Simulation summary

Compound	Functional	Remark	Shortest bond between an Ru atom of the adsorbate and an Ru atom of the surface [Å]	Closest P(ads)–Ru(surf) contact [Å]	max. F-P bond length (adsorbate) [Å]
Ru(0001) with adsorbed Ru(PF3)	rev-vdW-DF2	a bond is so stretched that an adsorbate may be little more than its pieces; a ligand is bound by another atom than usual	2.37	2.19	1.64